Calculated properties

Compound; Space group; Case; Method; Remark; Result
HfSiO₄; #141; Si-on-Hf antisite defect neighboring substitutional F on the O site, lowest-energy structure taken separately for each charge; r2SCAN; not checked against measurements; "charge-state transition level (-/0) referenced to the VBM 4.44 eV; linear pressure coefficient of ε(0/-1) − E_VBM 42 meV/GPa; pressure coefficient of the depth of the (0/-1) charge transition level below the conduction band edge -17 meV/GPa"
wurtzite ZnO; -; substitutional Tc on the Zn site, lowest-energy structure taken separately for each charge; DD-r2SCAN; "the spin is unsure; not checked against measurements"; "charge-state transition level (2+/3+) referenced to the VBM 1.62 eV; linear pressure coefficient of ε(+3/+2) − E_VBM -38 meV/GPa; pressure coefficient of the depth of the (+3/+2) charge transition level below the conduction band edge 53 meV/GPa"
ordered Mg₀.₇₅Cd₀.₂₅Te; #215; substitutional Cu on the Cd site, alloy with ordered site occupancies; HSE06; "spin-orbit coupling matters here, and is left out; less sure for a partly filled d or f shell; a charge may not be stable; the host's gap may be too narrow; this method missed its lab check"; "charge-state transition level (0/+) referenced to the VBM 0.01 eV; charge-state transition level (0/+) under the CBM 2.74 eV"
B3 AlP; -; substitutional Ir on the Al site; G0W0@r2SCAN + r2SCAN relaxation energies; "spin-orbit coupling matters here, and is left out; less sure for a partly filled d or f shell; not converged with the cell's size; not checked against measurements"; charge-state transition level (+/2+) referenced to the VBM 0.52 eV
B3 AlAs; -; substitutional vanadium on the Al site, μ_tot(q = 0) = 2 μB, μ_tot(q = -1) = 3 μB; HSE06; -; "charge-state transition level (-/0) referenced to the VBM 1.65 eV; charge-state transition level (-/0) under the CBM 0.43 eV"
wurtzite AlN; #186; substitutional Mg on the Al site neighboring substitutional Mg on the Al site, lowest-energy structure taken separately for each charge; HSE06; not checked against measurements; "charge-state transition level (-/0) referenced to the VBM 0.49 eV; linear pressure coefficient of ε(0/-1) − E_VBM -3 meV/GPa; pressure coefficient of the depth of the (0/-1) charge transition level below the conduction band edge 47 meV/GPa"
ceria (CeO₂); -; substitutional Sc on the Ce site, μ_tot(q = +2) = 3 μB, μ_tot(q = +1) = 2 μB; HISS; "the same atoms are lower as another defect; the host itself traps this carrier about as well; this method missed its lab check"; "charge-state transition level (+/2+) referenced to the VBM 1.10 eV; charge-state transition level (+/2+) under the CBM 3.18 eV"
monoclinic ZrO₂; #14; substitutional Ba on the Zr site; DD-RSH-CAM; -; "charge-state transition level (0/2+) referenced to the VBM 1.87 eV; charge-state transition level (0/2+) under the CBM 4.45 eV"
monoclinic HfO₂; #14; Cu in an interstitial position neighboring substitutional Sr on the Hf site, lowest-energy structure taken separately for each charge; DD-r2SCAN; not checked against measurements; "charge-state transition level (-/0) referenced to the VBM 3.50 eV; linear pressure coefficient of ε(0/-1) − E_VBM -23 meV/GPa; pressure coefficient of the depth of the (0/-1) charge transition level below the conduction band edge 31 meV/GPa"
sinoite (Si₂N₂O); -; N-on-O antisite defect neighboring substitutional F on the O site, lowest-energy structure taken separately for each charge; DD-r2SCAN; not checked against measurements; "charge-state transition level (0/+) referenced to the VBM 2.41 eV; linear pressure coefficient of ε(+1/0) − E_VBM 9 meV/GPa; pressure coefficient of the depth of the (+1/0) charge transition level below the conduction band edge 55 meV/GPa"
vanadium on Sn's site in free-standing monolayer 1T-SnS2; -; -; rev-vdW-DF2; such values missed their lab check; "charge-state transition level (+/2+) referenced to the VBM -0.58 eV; charge-state transition level (+/2+) under the CBM 2.07 eV; ε(+2/+1) vs. vacuum -7.53 eV; charge-state transition level (0/+) referenced to the VBM 0.47 eV; charge-state transition level (0/+) under the CBM 1.02 eV; ε(+1/0) vs. vacuum -6.48 eV"
beta-SiC; -; Si interstitial, μ_tot(q = +1) = 1 μB, μ_tot(q = 0) = 0 μB; HISS; "one charge is never the lowest (negative U); this method missed its lab check"; "charge-state transition level (0/+) referenced to the VBM 1.90 eV; charge-state transition level (0/+) under the CBM 0.85 eV"